Task: estimate the r2SCAN+SOC result for Cd$_{3}$ZnS$_{2}$Te$_{2}$ (P3m1, trigonal) (remark: doubtful: it includes the strain energy of another functional's geometry).
Answer: formation energy from the elements -0.66 eV atom⁻¹

Q: What does PET-OMat-S (machine-learned potential) give for Sr3Zn3Si2Ge (R32)?
A: The formation energy from the elements is -0.45 eV atom⁻¹.

Task: estimate the HSE06 result for Hf$_{10}$Ga$_{6}$N (P$\bar{3}$1m, trigonal) (remark: doubtful: it includes the strain energy of another functional's geometry).
Answer: formation energy from the elements -0.70 eV atom⁻¹

Q: What does PET-MAD-S 1.6 (machine-learned potential) give for MgCd$_{2}$Zn$_{2}$S$_{5}$ (Cm, monoclinic)?
A: The formation energy from the elements is -1.06 eV atom⁻¹.

Task: estimate the PBEsol result for CuGe$_{2}$As$_{3}$ (Imm2, orthorhombic).
Answer: formation energy from the elements -0.01 eV atom⁻¹

Task: estimate the PBEsol result for Al$_{3}$GaSb$_{2}$As$_{2}$ (Cmm2, orthorhombic).
Answer: formation energy from the elements -0.22 eV atom⁻¹

Task: estimate the r2SCAN+rVV10 result for CoPS (cobalt phosphosulfide) (P2$_{1}$/c, monoclinic).
Answer: formation energy from the elements -0.69 eV atom⁻¹

Q: What does PBEsol give for Ag$_{3}$Au$_{3}$In$_{2}$ (C2, monoclinic)?
A: The formation energy from the elements is -0.13 eV atom⁻¹.

Task: estimate the PET-MAD-S 1.6 (machine-learned potential) result for Sn$_{4}$PbSe$_{5}$S (C2/m, monoclinic).
Answer: formation energy from the elements -0.44 eV atom⁻¹

Q: What does HSE06 give for Ca5RhPd4 (P4/mmm) (remark: doubtful: it includes the strain energy of another functional's geometry)?
A: The formation energy from the elements is -0.67 eV atom⁻¹.

Task: estimate the PBEsol result for Ba$_{2}$Au$_{6}$Tl$_{3}$In$_{3}$ (Pm, monoclinic).
Answer: formation energy from the elements -0.41 eV atom⁻¹

Task: estimate the MS2 result for Sr3Al3Ge2NbO14 (P321) (remark: doubtful: it includes the strain energy of another functional's geometry).
Answer: formation energy from the elements -2.75 eV atom⁻¹